First-principles data

CoO6Si2Zn (Pbca) / r2SCAN+U / first-neighbor distance r(Si–O) 1.60 angstrom / first-neighbor distance r(Co–O) 1.99 angstrom / first-neighbor distance r(Zn–O) 2.04 angstrom
Zr5SbP2 (I4/mcm) / DFT-r2SCAN / number of electrons in occupied 3p states per P atom 3.6 / mean energy of the filled phosphorus 3p states measured from the Fermi level -4.13 eV
CsMnO8Se2 (C2/m) / DFT-HSE06 / calculated minimum direct band gap 2.81 eV
copper palladium sulfide Cu4PdS4 (I-42m) / DFT-r2SCAN / colour parameter L* 67 / a* 23 / CIE 1976 b* coordinate 16 / C* value in CIELAB color space 28
cesium samarium selenide CsSmSe2 (R-3m) / r2SCAN+rVV10 / effective mass of conduction electrons within the a–b plane 0.44 mₑ / m_e* along c 0.59 mₑ
Pt8Cu2Sn (C2/m) / DFT-r2SCAN / colour parameter L* 85 / a* 0.00 / CIE 1976 b* coordinate 5 / C* value in CIELAB color space 5
ramsayite (Na2O9Si2Ti2) / DFT-r2SCAN / Bader volume averaged over Na sites 7.8 Å3 / Bader volume averaged over Ti sites 7.0 Å3 / Bader volume averaged over Si sites 2.8 Å3 / Bader volume averaged over O sites 14.4 Å3
HfTaNb2 intermetallic (Fm-3m) / DFT-r2SCAN / colour parameter L* 73 / a* 17 / CIE 1976 b* coordinate 5 / C* value in CIELAB color space 18
C14H15BrO (P2_1) / r2SCAN+rVV10 shifted to the HSE06 gap / direct absorption edge (α = 1 μm⁻¹) 4.28 eV / calculated optical absorption onset relative to E_g 0.03 eV / direct absorption edge (α = 10 μm⁻¹) 4.47 eV / direct optical absorption coefficient α at λ = 589 nm 0.00 per μm / theoretical maximum power conversion efficiency of a 0.5 μm thick solar cell from direct absorption 0.0 %
indium chromium chloride InCrCl6 (C2) / r2SCAN+U+rVV10 shifted to the HSE06 gap / direct absorption edge (α = 1 μm⁻¹) 4.29 eV / calculated optical absorption onset relative to E_g 0.09 eV / direct absorption edge (α = 10 μm⁻¹) 4.46 eV / direct optical absorption coefficient α at λ = 589 nm 0.00 per μm / theoretical maximum power conversion efficiency of a 0.5 μm thick solar cell from direct absorption 0.0 %
half-Heusler CoNbSb / DFT-r2SCAN / number of electrons in occupied 4d states per Nb atom 4.4 / mean energy of the filled niobium 4d states measured from the Fermi level -3.24 eV / number of electrons in occupied 3d states per Co atom 8.0 / mean energy of the filled cobalt 3d states measured from the Fermi level -2.82 eV / number of electrons in occupied 5s states per Sb atom 1.4 / mean energy of the filled antimony 5s states measured from the Fermi level -11.38 eV
AuCrGeSe3 (Cmcm) / DFT-r2SCAN / G-modulus 31.4 GPa / E-modulus 79.5 GPa / Poisson's coefficient ν 0.27 / ρ_calc 7.17 g/cm³ / hydrostatic bulk modulus 51.8 GPa / universal anisotropy index A^U 1.1